First-principles data

clean copper (111) surface, butyltrihydroxysilane adsorbed, 0.88 nm² supercell / r2SCAN+rVV10 (remark: crowded by its periodic images) / minimum interatomic distance between O of the adsorbed molecule and Cu of the substrate surface: 2.18 Å / Q<sub>Bader</sub>(adsorbate): -0.07 e